- ordered NbAs0.25P0.75 (Pmm2): WC density of states within about 0.4 eV of the Fermi level 0.289 states/eV per atom
- ZrSiC2 (P3m1), Nb substituting for Zr (site 1 of 3), 8.33% Nb: GGA-PBE lattice constant a 3.316 Å, lattice constant c 16.82 Å, mean distance from the doped site to its 4 nearest neighbours 2.057 Å, change in volume per atom -0.593 %